Calculations on Ba2Au(100) (I4/mcm) (11.8 Å film) with hybrid DFT (HSE06) yield a work function φ of 2.27 eV.